{"formula": "Rb2PdF3I", "sg": "Amm2", "xc": "r²SCAN", "energy of formation [eV/atom]": -2.09}
{"formula": "BaAu2", "sg": "P6/mmm", "xc": "PBEsol+SOC", "energy of formation [eV/atom]": -0.66}
{"formula": "Y3ScCu4", "sg": "P4/mmm", "xc": "PBEsol", "energy of formation [eV/atom]": -0.23}
{"formula": "Ag2GeSSe2", "sg": "Cmc2_1", "xc": "PBEsol", "energy of formation [eV/atom]": -0.17}
{"formula": "V3CrMo", "sg": "Cmcm", "xc": "HSE06", "energy of formation [eV/atom]": 0.13}
{"formula": "TiN", "sg": "P-6m2", "measured": "TiN (Fm-3m): formation enthalpy = -80 kcal/mol, or -1.73 eV/atom (298 K)", "xc": "PET-OMat-S (machine-learned potential)", "energy of formation [eV/atom]": -1.47}
{"formula": "Zr2Ni2Sn", "sg": "Cmmm", "xc": "PBEsol", "energy of formation [eV/atom]": -0.60}
{"formula": "Ti4ZnCoN2", "sg": "Amm2", "xc": "r²SCAN", "energy of formation [eV/atom]": -1.10}
{"formula": "RuTeF", "sg": "P3m1", "xc": "r²SCAN", "remark": "doubtful: it includes the strain energy of another functional's geometry", "energy of formation [eV/atom]": -0.65}
{"formula": "MoPtAl2", "sg": "P4/mmm", "xc": "HSE06", "remark": "doubtful: it includes the strain energy of another functional's geometry", "energy of formation [eV/atom]": -0.64}
{"formula": "PtRh3", "sg": "Pmm2", "xc": "BEEF-vdW", "energy of formation [eV/atom]": 0.05}
{"formula": "Hf3TiRu2Pt2Sb4", "sg": "C2", "xc": "SevenNet-l3i5 (machine-learned potential)", "energy of formation [eV/atom]": -0.79}
{"formula": "NbTiN2", "sg": "Pmc21", "xc": "r²SCAN", "energy of formation [eV/atom]": -1.43}
{"formula": "HfZrMoZn", "sg": "P4mm", "xc": "vdW-DF3-opt2", "energy of formation [eV/atom]": -0.20}
{"formula": "PbSn2ZnSe3S", "sg": "Cm", "xc": "r²SCAN", "energy of formation [eV/atom]": -0.56}
{"formula": "Au2HgSiTe4", "sg": "I-42m", "xc": "PBEsol", "energy of formation [eV/atom]": -0.02}
{"formula": "In4GaSb5", "sg": "Imm2", "xc": "LDA", "energy of formation [eV/atom]": -0.11}
{"formula": "Pb6MgSe7", "sg": "I4/mmm", "xc": "PBEsol", "energy of formation [eV/atom]": -0.61}
{"formula": "TiNbN", "sg": "P4/nmm", "xc": "HSE06", "energy of formation [eV/atom]": -1.21}
{"formula": "ScLiS2", "sg": "P3m1", "xc": "HSE06", "energy of formation [eV/atom]": -1.96}
{"formula": "SnHfNb2S8", "sg": "P2/m", "xc": "HSE06+D3(BJ)", "energy of formation [eV/atom]": -1.15}
{"formula": "ordered Al0.5In0.5S", "sg": "R-3m", "xc": "TM", "energy of formation [eV/atom]": -0.81}
{"formula": "LiYS2", "sg": "P4/mmm", "xc": "r²SCAN", "energy of formation [eV/atom]": -2.07}
{"formula": "Al3BSbAs3", "sg": "Amm2", "xc": "PBEsol", "energy of formation [eV/atom]": -0.15}
{"formula": "RhPdZnGa", "sg": "P4mm", "xc": "LDA", "energy of formation [eV/atom]": -0.63}
{"formula": "Ti2SSe2Te", "sg": "P3m1", "xc": "r²SCAN+rVV10", "energy of formation [eV/atom]": -1.27}
{"formula": "B2Ga2Al3Sb7", "sg": "R3m", "xc": "optB88-vdW", "remark": "doubtful: it includes the strain energy of another functional's geometry", "energy of formation [eV/atom]": 0.10}
{"formula": "SrNbNO2", "sg": "Ima2", "xc": "HSE06", "energy of formation [eV/atom]": -2.37}
{"formula": "W2MoPt", "sg": "P4/mmm", "xc": "PBEsol", "energy of formation [eV/atom]": -0.05}
{"formula": "cubic MgO2", "measured": "formation enthalpy = -148.9 kcal/mol (298 K)", "xc": "TPSS", "remark": "doubtful: it includes the strain energy of another functional's geometry", "energy of formation [eV/atom]": -1.76}
{"formula": "B6P5N", "sg": "P-62m", "xc": "rVV10", "energy of formation [eV/atom]": -0.12}
{"formula": "CuSi2P3", "sg": "Imm2", "xc": "vdW-DF2", "energy of formation [eV/atom]": -0.20}